Calculated properties

wurtzite BeO (space group P63mc), interstitial H, charge -1, no free-carrier scattering, 1e20 defects/cm³, averaged over directions by PBEsol (partly with r2SCAN force constants) + T-matrix and Boltzmann transport (remark: the same calculation in r2SCAN missed its lab check on dopants that give free carriers; the defect's scattering is probably a little low) => lattice thermal conductivity at room temperature with a boundary scattering length of 20 nm 44.2 W/m·K, lattice thermal conductivity at room temperature with a boundary scattering length of 100 nm 96.6 W/m·K, lattice thermal conductivity at room temperature with a boundary scattering length of 1000 nm 162 W/m·K
titanium-doped R3m InGaZnO₄ with a dopant concentration of 1.4×10²¹ cm⁻³ (11.1% of the gallium sites), crystal with separate Ga and Zn layers, neutral dopants in a periodic supercell, undoped r2SCAN lattice parameters, without SOC by TASK on r2SCAN geometries (remark: not checked against measurements) => calculated host bandgap before doping 2.672 eV
the gas-phase ion-pair formation e⁻ + NbF3Cl2 → NbF2Cl2⁺ + F⁻ + e⁻ by PBE0-D3(BJ)//ωB97X-D3(BJ) (remark: not checked against measurements) => thermochemical threshold Eth(0 K) 9.55 eV
O vacancy occupied by a single H atom in a-InGaZnO₄, mean over 6 sites with 1 In + 1 Ga + 1 Zn around the site by HSE (remark: a learned potential made the glass; not checked against measurements; the RPA puts such levels lower in energy; leaves out sites that trap nothing; some of its traps are shallow in r2SCAN, and may ionise in a larger cell) => Ec − E(+1/-1), both charge states taken after any downhill hop -0.78 eV
NO adsorbate on Ru(101̄5) by RPBE//rev-vdW-DF2 (remark: the same calculation in rev-vdW-DF2 missed its lab check on binding energies) => Gibbs free energy change on adsorption (harmonic) at 200 °C and 10 Pa -1.00 eV, Gibbs free energy change on adsorption (harmonic) at 300 °C and 10 Pa -0.74 eV, Gibbs free energy change on adsorption (harmonic) at 400 °C and 10 Pa -0.48 eV
Si(100)-(2×1):H with H–Si–Si–H dimers, B atom (in BCl2; bonded to 2 Cl, and to Si of the surface) of the adsorbed product of the step Si-H* + BCl3 → Si-BCl2* + HCl, coverage = 0.85/nm2 by HSE06 ΔSCF on r2SCAN+rVV10 geometries (remark: its lab check passed, but had no case like this; the product may have lower forms; less sure, as electrons probably drifted into a level that the hole pulls down) => B 1s binding energy (referenced to the vacuum level of the adsorbate-free surface, calibrated to one measured line) 195.97 eV
decomposition of surface-bound CH₂C(O)O to surface-bound CHC(O)O and hydrogen adatom on Mo(321) by optB88-vdW//rev-vdW-DF2 (remark: not checked against measurements) => reaction energy at infinite separation of the adsorbed species -0.43 eV
the aqueous half-reaction [Cu(H3SiO4)(H2O)5]⁺ + e⁻ ⇌ [Cu(H3SiO4)(H2O)] + 4 H2O, ligand, in any protonation state: silicate by PBE0-D3(BJ)/SMD//B3LYP-D4 with no outer waters and a literature proton hydration energy (remark: the same calculation in ωB97M-V/SMD missed its lab check; the method's mean absolute error on like measurements is 0.38 V) => E°_red (vs. SHE) 0.52 V
gas-phase reaction HfEt4 + NH3 → HfEt3(NH2) + C2H6 by transition-state theory on ωB97M-V//PBE0-D3(BJ) (remark: not checked against measurements; the barrier from the reactants' complex may be much higher) => common logarithm of the pseudo-unimolecular rate constant in s⁻¹ at 200 °C with the co-reactant at 100 Pa -1.4, common logarithm of the pseudo-unimolecular rate constant in s⁻¹ at 300 °C with the co-reactant at 100 Pa -0.8, common logarithm of the pseudo-unimolecular rate constant in s⁻¹ at 400 °C with the co-reactant at 100 Pa -0.4
surface-bound SiCl₃CH₂CHCH₂ on silicon-terminated NiSi₂(111) by r2SCAN+rVV10//rev-vdW-DF2 (remark: the same calculation in rev-vdW-DF2 missed its lab check on binding energies) => Gibbs free energy change on adsorption (harmonic) at 200 °C and 10 Pa 0.19 eV, Gibbs free energy change on adsorption (harmonic) at 300 °C and 10 Pa 0.50 eV, Gibbs free energy change on adsorption (harmonic) at 400 °C and 10 Pa 0.80 eV
clean Cu(111), reaction HfCp(NMe2)3 → Hf(C5H5)(NMe2)2* + NMe2* (HfCp(NMe2)3 = (cyclopentadienyl)tris(dimethylamido)hafnium) at a full inhibitor layer of hexafluoroacetylacetone (enol) (bound by Hhfac → C5HO2F6* + ½ H2; 2.7 per nm²), 1.48 nm² supercell, gas pressure 10 Pa by transition-state theory on r2SCAN+rVV10 (remark: not checked against measurements; from a constrained structure, not a true saddle; the final products' energy is unknown; the inhibitors move aside, over an unknown barrier; with estimated vibrations) => log10 of the net rate per site in s⁻¹ at 150 °C, ignoring competing reactions -29.8, log10 of the net rate per site in s⁻¹ at 250 °C, ignoring competing reactions -25.2, log10 of the net rate per site in s⁻¹ at 350 °C, ignoring competing reactions -22.0
hydroxylated α-Al₂O₃(0001) (15.3 bridging OH/nm²), surface O atom (bonded to H and Al, and to Al of the adsorbate; donating 2 H bonds to O; 0.2 Å above the adsorbate-free surface's top heavy atom) beside the adsorbed product of the step (O)2AlMe* + H2O → (O)2Al(OH)* + CH4 (earlier: AlMe3 monomer binds at O-H and loses Me as CH4, then the grafted group loses Me as CH4 to another O-H), coverage = 0.73/nm2 by PBEsol ΔSCF on r2SCAN+rVV10 geometries (remark: its lab check passed, but had no case like this; the product may have lower forms) => O 1s binding energy (referenced to the vacuum level of the adsorbate-free surface, calibrated to one measured line) 536.36 eV, ΔBE(O 1s) vs. the substrate peak 2.01 eV
N vacancy near the Si₃N₄/Al₀.₂₅Ga₀.₇₅N interface, polar faces of Al₀.₂₅Ga₀.₇₅N, interface 2, Al₀.₂₅Ga₀.₇₅N (0001̄) (N face)/amorphous Si₃N₄, d = 1.8 Å into the Si₃N₄, site bonded to 3 Si atoms by r²SCAN (remark: one site in one model; the glass itself may hold the carrier; the same calculation in HSE06 missed its lab check) => thermodynamic charge-state transition energy (+1/-1) from the valence band top of Al₀.₂₅Ga₀.₇₅N 1.98 eV
AlCl₃ adsorption on clean Ia-3 In₂O₃(111), adsorbed as the whole molecule, 0.56 per square nanometre by HSE06-D3//r2SCAN+rVV10 (remark: not checked against measurements) => energy of adsorption from half an isolated Al₂Cl₆ molecule -2.80 eV
Pd_4 on monolayer h-BN, most stable configuration found, no reaction with the surface by HSE06+D3(BJ)//r2SCAN+rVV10 (remark: the same calculation in r2SCAN+rVV10 missed its lab check) => energy gain per atom on clustering of isolated adatoms (positive if clustering is favorable) 0.77 eV, mean adsorption energy per atom relative to free atoms (positive = exothermic) 1.74 eV, fragmentation energy into adsorbed clusters of 2 and 2 atoms 2.38 eV
α-gallium nitride, Ge-for-Ga substitution (Ge_Ga), charge-state-specific ground-state geometry by HSE (remark: not checked against measurements) => lowest principal elastic dipole moment at charge +1 and EF = Ev (positive sign: defect expands the lattice) -2.6 eV, middle principal elastic dipole moment at charge +1, Fermi level at VBM (sign convention: positive expands the crystal) -0.2 eV, largest principal elastic dipole component, q = +1, Fermi level referenced to and set at the VBM (positive sign for lattice dilation) -0.2 eV